First-principles data

[r2SCAN ΔSCF on r2SCAN+rVV10 geometries] a-SiO2 (4.1 F/nm²), C atom (in C4H12HfO4; bonded to 3 H and O; C-O 1.40 Å; one of 3 alike) of reacted Hf(OMe)4 (split into C3H9HfO3 (on O) and CH3O (on Si)), coverage = 0.69/nm2 (remark: not checked against measurements; one small patch, and a learned potential made the glass; the surface is metastable, as it has a lower form; other products may be lower): core-level C 1s binding-energy shift (relative to C bonded to 3 H and O in gaseous Hf(OMe)4) = -0.07 eV, initial-state part of the C 1s shift (relative to C bonded to 3 H and O in gaseous Hf(OMe)4) = 0.58 eV, final-state (screening) part of the C 1s shift (relative to C bonded to 3 H and O in gaseous Hf(OMe)4) = -0.65 eV